Simulation summary

Calculations on VNb$_3$P$_4$ [Pmm2, orthorhombic] with DFT (PBE) yield a crystal density of 6.095 g/cc, a mean nearest-neighbor separation of 2.482 Å, a lattice constant a of 3.292 Å, a lattice parameter b of 6.589 Å, a lattice constant c of 5.697 Å and an average of the 6 shortest interatomic distances from the Nb site of 2.534 Å.